According to r2SCAN, tantalum substituting for indium in ZB indium phosphide (net magnetization 0 μB (q = +2), 1 μB (q = +1)) (remark: from an extrapolated curve; such barriers missed their lab check, and real ones can be far lower) has a classical electron capture barrier at charge +2 from the configuration coordinate diagram of 0.49 eV.
At the B3LYP-D4/C-PCM with no outer waters level, aqueous [WO(C2H3O2)(OH)2(H2O)2] (distorted octahedral, doublet, ligand bound by 1 carboxyl O; ligand, in any protonation state: acetate) shows a W–O(carboxyl) bond length of 2.088 angstrom, a r(W-oxo) of 1.721 angstrom, a shortest W–O(hydroxide) distance of 1.950 angstrom, a maximum W–OH bond distance of 1.958 angstrom, a shortest W–O(water) distance of 2.156 angstrom and a longest W–O(H2O) bond of 2.386 angstrom.
At the rev-vdW-DF2 level, an ordered monolayer of the thiol C4H10S (R-SH → RS* + H*, R = butyl, H* on a surface anion) on bare RuO₂(110) surface (coverage 2.55 molecules nm⁻², 1 per surface cell) (remark: r2SCAN+rVV10's magnetism here may be an artefact; without spin, though the layer may be magnetic) shows a no. of gauche bonds in tails of 0 per cell, a ⟨N_bonds⟩ (molecule–surface) of 1 per molecule and a S–Ru adsorption bond length (S of the molecule, Ru of the surface) of 2.30 angstrom.
According to r2SCAN+rVV10, an unsupported 6-cation-layer Hf₀.₅Zr₀.₅O₂ (010) slab cleaved from the antipolar Pbca phase (indexed with a = 10.0 Å, b = 5.2 Å, c = 5.1 Å, alternating Hf/Zr planes, -3% in-plane biaxial strain, unpassivated) (remark: this method missed its lab check) has a relative change in interlayer spacing from the bulk value for cation layers 1 and 2 (layer 1 at the surface, mean of the two faces) of 0.3 %.
According to detailed balance with unit sticking on rev-vdW-DF2, adsorbed Al(CH₃CH(CH₂)CH₃)F₂ on the Al-terminated (100) facet of NiAl (remark: this method missed its lab check on binding energies) has a desorption rate constant at 200 °C, log10(k/s⁻¹) of -9.3, a desorption rate constant at 300 °C, log10(k/s⁻¹) of -4.6 and a desorption rate constant at 400 °C, log10(k/s⁻¹) of -1.3.
According to r2SCAN on HSE06 geometries, Au on Si's site in 4H-SiC [P63mc] (4H polytype, charge +1, spin 1, on the hexagonal site of Si, about Cs symmetry, nucleus: C with 4 Si at 1.88 to 1.89 Å, 6.38 Å from the atom with the most spin, mean of 3 alike) (remark: the ground state is unsure; in a test radical the isotropic part was over 25% off the all-electron value) has an isotropic ¹³C hyperfine coupling constant of 7.95 MHz and a dipolar ¹³C hyperfine coupling constant T (A∥ = a_iso + 2T) of 2.09 MHz.
According to r2SCAN, an O vacancy (charge +1) in a-InGaZnO₄ (low density, 4.75 g/cc) (remark: not checked against measurements; a learned potential made the glass; such forms are almost never the stable ones; some sites may ionize in a larger cell) has a total In, Ga and H hyperfine broadening of the ESR signal (1σ), average of 33 sites of 282.6 mT, a narrowest overall EPR linewidth (standard deviation) from In, Ga and H hyperfine interactions across 33 sites of 53.8 mT, a largest overall EPR linewidth (standard deviation) from In, Ga and H hyperfine interactions across 33 sites of 712.4 mT and a site-to-site variability (1σ) of the overall EPR envelope width, taken as a standard deviation, from In, Ga and H hyperfine structure (33 sites) of 173.0 mT.
At the r2SCAN+rVV10 level, a Zr atom (in Cl3Zr; bonded to 3 Cl, and to 3 O of the surface) of reacted ZrCl4 (split into Cl3Zr (on O) and Cl (with no bond to the surface)) on OH-terminated Si(111) (one OH per surface Si atom) (coverage = 0.87/nm2) (remark: an idealized termination; other products may be lower) shows a d_min(Zr–Cl) of 2.34 angstrom, a largest bond length d(Zr–Cl) of 2.42 angstrom, a length of the shortest bond from zirconium to surface oxygen of 2.18 angstrom, a largest Zr(adsorbate)–O(surface) bond distance of 2.34 angstrom and a height along the surface normal, measured from the adsorbate-free slab's topmost heavy atom of 1.3 angstrom.
According to rev-vdW-DF2, S in place of one Si atom in the top plane of the Ni/Si-terminated NiSi(010) surface (axes b < a < c) has a S height above the topmost atoms of the clean surface of 0.22 angstrom, a S off-centering distance of 0.24 angstrom, a shortest S–Ni distance of 2.17 angstrom, a Bader charge on S of -0.53 e and a largest atomic displacement in the host lattice of 0.13 angstrom.
At the r2SCAN level, V_O + F near the interface of amorphous Al₂O₃ on beta-Ga₂O₃(2̄01) (at a depth of 1.0 Å in amorphous Al₂O₃ from interface 2) (remark: one site in one model; a lower structure may be missing; not checked against measurements) shows a binding energy (positive if bound) relative to interstitial F 5.2 Å into the amorphous Al2O3 (Fermi level at the VBM of β-Ga2O3) of 2.87 eV, a binding energy (positive if bound) relative to interstitial F 5.2 Å into the amorphous Al2O3 (Fermi level at mid-gap of β-Ga2O3) of 2.87 eV and a binding energy (positive if bound) relative to interstitial F 5.2 Å into the amorphous Al2O3 (Fermi level at the CBM of β-Ga2O3) of 2.87 eV.
At the r2SCAN level, an O atom (bonded to 4 In; 2.74 Å from the defect) at an O vacancy (charge 0; the missing O was bonded to 4 In; nearest metals In at 1.9 Å, In at 2.1 Å, In at 2.3 Å, In at 2.8 Å and In at 3.9 Å) in In₂O₃ (amorphous) (remark: not checked against measurements; a learned potential made the glass; the structure isn't a minimum in HSE06; it may ionize in a larger cell; with the core hole its sign may differ) shows an O 1s XPS binding energy shift (initial-state approximation) referenced to the mean of all O sites in the defect-free film of 0.70 eV and an initial-state contribution to the O 1s binding energy shift, referenced to the same atom with no defect present of -0.04 eV.
At the rev-vdW-DF2//r2SCAN+rVV10 level, the ligand transfer F* + HCl → Cl* + HF, which hands Cl to a top Y atom (originally bonded to 8 F) on (010) surface of YF₃ (in-plane supercell area: 1.66 nm2) (remark: not checked against measurements) shows an E_ads before reaction (negative = bound) of -0.41 eV, an energy of the separated products relative to the separated reactants of 0.16 eV, an E(adsorbed products) − E(separated reactants) of -0.19 eV and an energy change on desorption of the gaseous product of 0.36 eV.
According to r2SCAN+rVV10, the reaction Si-O + H2S → Si-SH + H-O of one molecule with one Si-O bond in organosilica glass (SiCOH) with Si:CH3 = 3:1 (model composition Si₃₀C₁₀O₅₅H₃₀) (representative scissile bond of 1.62 Å, attacked Si center 4-fold coordinated by O, departing O 2-fold by Si with a bond angle of 137°) (remark: this method missed its lab check on reaction energies; the glass is a bond-switching model; the attacked bond doesn't fully break) has an energy of the product minus that of the free molecule plus the empty glass of 1.49 eV.
According to HSE06 on r2SCAN geometries, a Zn atom (neighbours O at 1.95, 1.98 and 2.02 Å; H at 1.75 Å; nearest metal Zn at 3.11 Å; 1.75 Å from the defect) at interstitial H (charge -1; as H on metal; nearest metals Zn at 1.7 Å, In at 1.9 Å, Zn at 2.9 Å, Zn at 3.4 Å and Ga at 3.5 Å) in amorphous In-Ga-Zn oxide (In:Ga:Zn = 2:1:3) (remark: such values missed their lab check; a learned potential made the glass; usually not the lowest form at this charge; includes a lasting rearrangement of the glass) has a C_Q (e²qQ/h) of ⁶⁷Zn of 14.5 MHz and an asymmetry parameter of the nuclear quadrupole interaction of 0.76.
According to ωB97M-V//r2SCAN+rVV10, the ligand transfer F* + Al(CH3)3 → CH3* + AlF(CH3)2, which hands CH3 to a top Hf atom (originally bonded to 6 F; already with 1 CH3 in place of as many F) on HfF4(100) (1.52 nm² cell) (remark: not checked against measurements) has an energy of the most strongly bound state found relative to the separated reactants of -1.54 eV.
According to r2SCAN with semicore states, an In atom (bonded to 4 O at 2.04 to 2.08 Å) in amorphous phase of In-Ga-Zn-O with 3:2:1 cation stoichiometry (pristine structure from quench run 7) (remark: such values missed their lab check, which had only other elements; a learned potential made the glass) has a ¹¹⁵In nuclear quadrupole coupling constant (C_Q) of -175 MHz.
According to LAK on r2SCAN geometries, a Zn atom (bonded to 4 O; 3.90 Å from the defect) at an O vacancy holding one H (charge +1; as H on metal; the missing O was bonded to 1 Ga and 3 Zn; nearest metals Zn at 1.9 Å, Ga at 2.0 Å, Zn at 2.0 Å, Zn at 2.4 Å and Zn at 3.1 Å) in amorphous Ga-Zn oxide (Ga:Zn = 1:5) (remark: such values missed their lab check; a learned potential made the glass) has a C_Q (e²qQ/h) of ⁶⁷Zn of 21.6 MHz.
According to r2SCAN+rVV10, the reaction Si-O + H2S → Si-SH + H-O of one molecule with one Si-O bond in amorphous phase of La₂Si₂O₇ (at one typical bond) (remark: barely checked against measurements; a learned potential made the glass; probably about 0.2 eV too low, to judge by coupled cluster on molecules; the search is unsure in glasses with a metal; many such bonds gave no path; a higher saddle may lie on the way) has a TS energy (relative to the isolated molecule and bare glass) of 2.42 eV.
According to r2SCAN molecular dynamics, a lattice O atom given an initial recoil energy in Si₂N₂O (disilicon dinitride oxide) (sinoite-type, c < b < a setting, 2-coordinated by Si, 200-atom cell, T = 0 K, PKA aimed ~3° off a bond axis, towards the bonded neighbour, 3° from the closest bond direction, 84° from c, passing 0.1 Å from the Si atom 1.6 Å ahead) has a maximum kinetic energy of any atom other than the PKA at a recoil energy of 35.7 eV of 26.1 eV and a maximum kinetic energy of any atom other than the PKA at a recoil energy of 42.8 eV of 31.9 eV.
According to r2SCAN-D4//ωB97X-D3(BJ), gaseous Cu(acac)(thf) (name: (acetylacetonato)(tetrahydrofuran)copper) (remark: not checked against measurements; the ion is at best metastable) has a VDE of the anion (dissociated into weakly bound fragments) of 1.36 eV.
According to LAK on r2SCAN geometries, an O atom (bonded to 4 In at 2.17 to 2.30 Å) in a-InZnO (In:Zn = 5:1) (pristine structure from quench run 6) (remark: such values missed their lab check; a learned potential made the glass) has a NQCC C_Q for ¹⁷O of 3.15 MHz.
According to optB88-vdW//rev-vdW-DF2, the reaction SiH2I2* → SiH2I* + I* on Si-terminated NbSi2(10-12) precovered with 5.2 I per nm² (1.53 nm² cell) (remark: the same calculation in rev-vdW-DF2 missed its lab check on clean surfaces' barriers; a lower path, on which other bonds change too, may exist; it binds differently on the clean surface) has a transition-state destabilisation relative to the clean surface, both energies referenced to the gas (positive = less stable) of 1.84 eV.
At the r2SCAN on HSE06 geometries level, chromium substituting for germanium in rutile germania (charge -1, spin 3/2, about D2h symmetry, nucleus: Ge with 6 O at 1.84 to 1.92 Å, 2.86 Å from the atom with the most spin, mean of 2 alike) shows a CQ(⁷³Ge) of -22.8 MHz and a N↑ − N↓ in the atom's Voronoi cell of 0.007 electrons.
According to LAK on r2SCAN geometries, a Zn atom (bonded to 5 O at 1.94 to 2.19 Å) in a-GaZnO (Ga:Zn = 1:2) (pristine structure from quench run 3) (remark: such values missed their lab check; a learned potential made the glass) has a C_Q (e²qQ/h) of ⁶⁷Zn of 25.5 MHz.